Calculated properties

SnS [Cmc21] was studied in HSE, where its calculated E_g (monolayer) equals 2.21 eV.

An O monovacancy in Bi5Nb3O15 [Pnc2] (Wyckoff 4c, x = 0.48, y = 0.25, z = 0.36) was studied in DD-RSH-CAM (remark: further charges may be stable; The perfect crystal gains by a distortion that a defect or a carrier set off in another calculation, so it is probably unstable at 0 K, and these numbers are for the undistorted form), where its (+2/+1) CTL above the VBM equals 3.16 eV, its (+2/+1) CTL below the CBM equals 0.01 eV, its (+1/0) CTL above the VBM equals 3.17 eV and its (+1/0) CTL below the CBM equals 0.00 eV.

stannite Cu2HgSiTe4(110) (top layer Te, then 2 Cu, from the bulk band edges) was studied in HSE, where its electron affinity equals 4.80 eV.

Within r2SCAN+rVV10 with HSE06 band edges, a N dopant on a S site in LaPS4 [I41/acd] (Wyckoff position 32g (0.07, 0.0, 0.84), chemical potential limit giving the lowest defect formation energy) is found to have a defect formation energy at the valence band maximum (q = +1) of 2.22 eV, a defect formation energy at the valence band maximum (q = 0) of 2.38 eV and a defect formation energy at the valence band maximum (q = -1) of 3.28 eV.

Within r2SCAN with HSE06 band edges, an Al dopant on a Sn site in SrSnF6 [Fm-3m] (remark: further charges may be stable) is found to have a 0–0 transition energy for electron capture starting from charge state 0 of 4.01 eV, a lattice relaxation energy for electron capture by the 0 charge state of 2.64 eV, an average phonon energy ⟨ħω⟩ for electron trapping at a defect of charge 0 of 57 meV, a lower-bound estimate of the Huang–Rhys parameter S for electron trapping in charge state 0 of 46.2, a classical barrier for nonradiative electron capture in the 0 charge state of 0.18 eV and an E_em (radiative e⁻ capture, initial charge 0) of 1.38 eV.

Within r²SCAN, a neutral Zn monovacancy in SrPt2ZnAl [I-4m2] (Zn-rich conditions) is found to have a formation energy before geometry optimization of 1.67 eV and a change in net magnetic moment of 0.0 μB.

Within HSE, a C dopant on an O site in Ge(TeO3)2 [P21/c] (Wyckoff 4e, x = 0.29, y = 0.15, z = 0.99) is found to have a (+4/+2) CTL above the VBM of 1.87 eV, a (+4/+2) CTL below the CBM of 3.51 eV, a (+2/+1) CTL above the VBM of 2.90 eV, a (+2/+1) CTL below the CBM of 2.48 eV, a (-1/-2) CTL above the VBM of 3.21 eV and a (-1/-2) CTL below the CBM of 2.17 eV.

The (100) surface of CrF5 [Pbcm] (ending in F over F and Cr) was studied in r2SCAN+U+rVV10, where its half the trace of the surface stress tensor (tensile positive) equals 0.1 N/m.

C15 YRh2(110) (top layer half a plane of Rh, then YRh) was studied in r²SCAN, where its electron work function equals 3.93 eV.

Fe on Bi's site in Bi2TeS2 [R3m] (site 3a at 0 0 0) was studied in r2SCAN+rVV10 with HSE06 band edges, where its 300 K emission peak width (FWHM) for capture of a VBM hole by the -1 charge state equals 0.23 eV.

Sr on Ge's site in zinc-blende GeSi [F-43m] (in the growth that favours it most) was studied in r2SCAN with HSE06 band edges (remark: further charges may be stable), where its defect formation energy at the valence band maximum (q = 0) equals 4.59 eV, its defect formation energy at the valence band maximum (q = -1) equals 5.24 eV and its defect formation energy at the valence band maximum (q = -2) equals 6.29 eV.

Within r²SCAN, Cr3Rh(110) [Pm-3n] (top layer Cr, then Cr and Cr) is found to have an electron work function of 3.93 eV.

Sr2IBr3 [R-3m] was studied in r2SCAN+rVV10, where its ΔE_f equals -2.25 eV per atom.

A S monovacancy in chalcopyrite AgGaS2 was studied in r2SCAN with HSE06 band edges, where its E_ZPL (hole capture, initial charge -1) equals 1.79 eV, its lattice relaxation energy for hole capture by the -1 charge state equals 0.30 eV, its mean phonon energy ħω for hole capture at q = -1 equals 28 meV, its lower bound on the Huang–Rhys factor S for hole capture in charge state -1 equals 10.5, its classical barrier height E_b for nonradiative h⁺ capture at q = -1 equals 1.87 eV and its PL peak position for radiative hole capture by the -1 charge state equals 1.49 eV.

Within r²SCAN, BaRh2Si9(001) [C2/c] (top layer Si, then 2 Si) is found to have an electron work function of 4.36 eV.

Within r²SCAN, Sr3EuRhO6(10-11) [R-3c] (top layer Sr, then O) is found to have an electron work function of 2.85 eV.

An Al-on-N antisite in ScAl7N8 [Cm] (on the 4b lattice site at 0.03, 0.26, 0.18) was studied in r2SCAN with HSE06 band edges (remark: further charges may be stable), where its (+4/+3) CTL above the VBM equals 2.18 eV, its (+4/+3) CTL below the CBM equals 3.17 eV, its (+3/+2) CTL above the VBM equals 2.75 eV, its (+3/+2) CTL below the CBM equals 2.60 eV, its (+2/+1) CTL above the VBM equals 3.10 eV and its (+2/+1) CTL below the CBM equals 2.25 eV.

A Ce dopant on a Ga site in monoclinic Ga2O3 (4i site, fractional coordinates 0.34, 0, 0.19, growth regime where this defect forms most readily) was studied in r2SCAN with HSE06 band edges (remark: further charges may be stable), where its defect formation energy at the valence band maximum (q = +1) equals -1.32 eV.

Within PBE0, Ga on Sn's site next to Ta on Sn's site in rutile SnO2 [P42/mnm] is found to have a (+1/0) CTL above the VBM of 0.73 eV.

The (001) surface of Rb2CoF4 [I4/mmm] (ending in RbF over CoF2, from the bulk band edges) was studied in HSE, where its electron affinity equals -0.24 eV.

A S monovacancy in La2Cu2O2TeS [P4mm] was studied in r2SCAN with HSE06 band edges (remark: further charges may be stable), where its 300 K emission peak width (FWHM) for capture of a VBM hole by the -2 charge state equals 0.34 eV.

A neutral Nb monovacancy in Sr5Nb5O17 [Pnnm] (2c site (0, 0.5, 0), under Nb-rich conditions) was studied in r²SCAN, where its formation energy before geometry optimization equals 10.44 eV and its change in net magnetic moment equals 0.0 μB.

Within r2SCAN+rVV10 with HSE06 band edges, a Se monovacancy in BaSrSn2Se4 [P2/m] (2n site at (0.26, 0.5, 0.26)) (remark: further charges may be stable; By its imaginary polar vibration the perfect crystal would distort at 0 K, and these numbers are for the undistorted form) is found to have a (+2/0) CTL above the VBM of 0.99 eV and a (+2/0) CTL below the CBM of 0.56 eV.

Within r2SCAN with HSE06 band edges, a Li dopant on a Zn site in ZnAlON [Pmc21] (remark: further charges may be stable) is found to have a (0/-1) CTL above the VBM of 1.28 eV and a (0/-1) CTL below the CBM of 2.17 eV.

Within r2SCAN+rVV10, the (001) surface of C6H2Cl4InN2S4 [Cmcm] (ending in 0.5 Cl (out of S2Cl) over half a plane of InCl2, N, S2Cl0.5 (out of S2Cl), 2 C, C2H2, 2 C and S2Cl) is found to have a half the trace of the surface stress tensor (tensile positive) of 0.0 N/m.

Within r²SCAN, a neutral Sc monovacancy in Sc2(CN2)3 [R-3c] (Sc-rich conditions) is found to have a formation energy before geometry optimization of 12.97 eV and a change in net magnetic moment of 1 μB.

A Sb dopant on a Sn site in wurtz-kesterite Li2ZnSnSe4 was studied in r2SCAN with HSE06 band edges, where its 300 K emission peak width (FWHM) for capture of a VBM hole by the 0 charge state equals 0.36 eV.

Within r2SCAN+rVV10, Bi [I4/mmm] is found to have a ΔE_f of 0.08 eV per atom.

A defect pair of a Si dopant on an In site and a Ti dopant on an In site in bixbyite In2O3 was studied in r²SCAN, where its minimum energy found with respect to the nearest pair for charge +2 and defect–defect distance 5.08 Å equals 0.51 eV and its minimum energy found with respect to the nearest pair for charge +2 and defect–defect distance 5.13 Å equals 0.40 eV.

The (001) surface of YFeCoB2 [I-4m2] (ending in half a plane of Y over B) was studied in r²SCAN, where its electron work function equals 1.93 eV.

A Mg dopant on a La site in La2TiO5 [Pnma] (Wyckoff 4c, x = 0.1, y = 0.25, z = 0.22) was studied in r2SCAN with HSE06 band edges (remark: further charges may be stable), where its no. of unpaired electrons for defect charge +2 equals 1, its no. of unpaired electrons for defect charge 0 equals 1 and its no. of unpaired electrons for defect charge -1 equals 0.00.

Within DD-RSH-CAM, H in an interstitial position in half-Heusler TaRuSb is found to have a (+1/0) CTL above the VBM of 1.11 eV and a (+1/0) CTL below the CBM of 0.00 eV.